atom of ruthenium in place of silicon at the coincidence boundary between Si-terminated (111) CoSi2 and N-terminated (0001) TaN of the WC structure type, one solute atom per 0.86 nm², matched at 7:12 surface cells, rotated by 10.9°, TaN strained by -2.2% and -2.2% | DFT-r2SCAN (remark: not checked against measurements; an idealized interface, with no sites tried inside the TaN; a lower structure may exist; the clean interface may be only metastable) | E_seg at the most stable segregation site, relative to a substitutional site in bulk CoSi2 (negative if bound): -0.59 eV